Crystal; System; Theory; Remark; Result
single substitutional Rh impurity in the surface plane of Ti(0001); -; rev-vdW-DF2; magnetic, but relaxed without spin; "h_Rh above the clean-surface top atomic plane -0.30 Å; Rh displacement from the ideal lattice site 0.65 Å; d_min(Rh–Ti) 2.51 Å; Bader net atomic charge Q(Rh) -1.76 e; max. host atom displacement 0.18 Å"
one Rh atom replacing one Al atom 1.1 Å under the Al-terminated (110) face of Al3Ta; -; rev-vdW-DF2; -; "h_Rh above the clean-surface top atomic plane -1.10 Å; Rh displacement from the ideal lattice site 0.05 Å; d_min(Rh–Al) 2.62 Å; d_min(Rh–Ta) 2.84 Å; Bader net atomic charge Q(Rh) -1.89 e; max. host atom displacement 0.16 Å"
Rh in place of one Ti atom 3.1 Å below the Si/Ti-terminated TiSi(210) surface; axes b < c < a; rev-vdW-DF2; -; "h_Rh above the clean-surface top atomic plane -3.08 Å; Rh displacement from the ideal lattice site 0.16 Å; d_min(Rh–Si) 2.47 Å; d_min(Rh–Ti) 2.98 Å; Bader net atomic charge Q(Rh) -0.69 e; max. host atom displacement 0.13 Å"
Rh substituting for one Al atom in the top layer of Al/Sc-terminated Al3Sc(111); Rh shifts off the site during geometry optimization; rev-vdW-DF2; -; "h_Rh above the clean-surface top atomic plane -1.04 Å; Rh displacement from the ideal lattice site 2.01 Å; d_min(Rh–Al) 2.41 Å; Bader net atomic charge Q(Rh) -2.85 e; max. host atom displacement 0.56 Å"